Task: estimate the GW (G0W0@HSE06) result for ordered GeSe0.5Te0.5 (#31).
Answer: computed smallest direct gap 1.049 eV

Task: estimate the HSE06 result for Ba6SSe3Te2 (#12) (under biaxial strain of -0.8% in the (100) plane).
Answer: computed smallest direct gap 2.538 eV, energy relative to the unstrained cell 1.528 meV/atom and mean in-plane stress, positive in tension -0.758 GPa

Task: estimate the RS-DDH result for Mg3TeSe2 (#71) ((010) plane strained biaxially by +2%, remaining dimensions unchanged).
Answer: computed smallest direct gap 1.530 eV

Task: estimate the SCAN+rVV10 result for Zr4SnS10 (#12).
Answer: computed smallest direct gap 1.415 eV